1. amorphous InGaZnO4 (cooled at 3 K/ps), O atom (neighbours Zn at 1.98 Å (which has 4 O), In at 2.03 Å (4 O), In at 2.13 Å (6 O); 2.42 Å from the defect) at an O vacancy (charge +2; the missing O was bonded to 1 In, 1 Ga and 2 Zn; nearest metals Zn at 2.1 Å, Zn at 2.3 Å, In at 2.5 Å, Zn at 3.0 Å and Ga at 3.1 Å), 1 eV broadening, energy scale calibrated to ZnO's measured peak: r²SCAN with a full core hole (remark: such values missed their lab check; a learned potential made the glass; includes a lasting rearrangement of the glass) onset of the O K-edge absorption (where the cross-section reaches 0.25 Mb) 530.97 eV, centroid of the O K-edge absorption (over 528 to 548 eV) 538.04 eV, peak energy of the O K-edge absorption (1st of 2 peaks) 533.2 eV, peak energy of the O K-edge absorption (2nd of 2 peaks) 540.3 eV